Simulation summary

r2SCAN meta-GGA run on rubidium protactinium tantalum oxide Rb2PaTaO6 (Fm-3m) finished: net moment = 0.00 μB per atom
r2SCAN meta-GGA run on Co2NbAl (Cmcm) finished: energy of the cheapest swap of two unlike atoms = 0.25 eV
r2SCAN meta-GGA run on Pd2Er2O7 pyrochlore (remark: 4f moments left out) finished: net moment = 0.00 μB per atom
r²SCAN+rVV10 run on Cd3BeTe4 (Pmn21) finished: net moment = 0.00 μB per atom
r²SCAN+rVV10 run on CdMgBa3As2Se2 (R3m), V_{Se} (q = 0) defect, μ_Se at the Se-rich limit finished: defect formation energy = 4.94 eV
r2SCAN meta-GGA run on palladium beryllium phosphide Pd5Be4P (P4/mmm) finished: density = 7.86 g/cm³, cohesive energy = 4.43 eV/atom, states at Fermi level = 0.309 per eV per atom
r2SCAN meta-GGA run on titanium copper oxide Ti2CuO (P4/nmm), (001) surface plane finished: surface energy = 0.90 J/m²
r2SCAN meta-GGA run on dicalcium ruthenate (P2_1/c) finished: calculated band gap = 0.00 eV
r²SCAN, with faces that a learned potential relaxed and DFT didn't run on manganese aluminum silicide Mn3Al4Si3 (P4/nmm) finished: formation energy of a 5 nm particle, from slabs that a learned potential relaxed and DFT didn't = -0.064 eV per atom
r2SCAN meta-GGA run on barium tungsten nitride BaW4N6 (Pmm2) finished: surface energy of the lowest termination of the easiest face = 0.92 J/m²
r2SCAN meta-GGA run on GaLa3OS5 (Pnma) finished: net moment = 0.00 μB per atom
r2SCAN meta-GGA run on silver zinc gallium oxide Ag8ZnGa7O16 (R-3m) finished: bulk modulus = 157 GPa
r2SCAN meta-GGA run on hafnium niobium telluride HfNbTe4 (P2/m) (remark: the magnetic order is undecided) finished: net moment = 0.16 μB per atom
r2SCAN meta-GGA run on Sm-Co-In compound SmCo2In (Pmma) finished: energy of formation = -0.27 eV per atom
r2SCAN meta-GGA run on tungsten iron boride W3FeB3 (Cmcm) finished: density = 14.70 g/cm³, energy above competing phases = 5 meV/atom, cohesive energy = 7.10 eV/atom, states at Fermi level = 0.37 per eV per atom
r²SCAN+D4 run on bismuthinite (Bi2S3) (Pnma) finished: bulk modulus = 34 GPa [experiment: bulk modulus = 36.6 GPa]